Simulation summary

| crystal | symmetry | system | functional | remark | surface formation energy [J/m2] |
|---|---|---|---|---|---|
| Ga2AlN3 | Imm2 | (010) surface, 18.9 Å film | PET-OMat-S (machine-learned potential) | - | 1.74 |
| SnSiO₄ | P2₁ | (100) surface, 9.3 Å slab | rSCAN | doubtful: it includes the strain energy of another functional's geometry | 0.40 |
| Ti₂LaKO₆ | I4̄2m | (100) surface, 10.9 Å slab | r2SCAN | - | 1.03 |
| GaInAsSb | R3m | (112̄0) surface, 6.4 Å slab | LDA | - | 0.53 |